First-principles data

At the MS-B86bl level, Sn9Si2C (space group P3m1) (-2.4% uniaxial strain along [1-100], other dimensions held) shows a density of states within about 0.4 eV of the Fermi level of 0.204 states/eV per atom. At the GGA-PBEsol level, cubic perovskite barium metasilicate shows a Poisson's ratio (Hill average) of 0.221, a longitudinal speed of sound in a polycrystal of 7.632 km/s, a transverse speed of sound in a polycrystal of 4.566 km/s and an elastic Debye temperature of 681.0 K.